Computed values

low-density non-crystalline InGaZnO4 (mass density 5.53 g/cm³), O atom (bonded to 1 In, 1 Ga and 2 Zn; 3.75 Å from the defect) at interstitial H (charge +1; as a hydroxyl; nearest metals Zn at 2.3 Å, Ga at 2.5 Å, In at 2.6 Å, Zn at 2.8 Å and In at 2.9 Å)
functional: r2SCAN
remark: such values missed their lab check; a learned potential made the glass
¹⁷O quadrupole coupling C_Q (eQV_zz/h): 2.99 MHz
asymmetry parameter η of the electric field gradient tensor: 0.42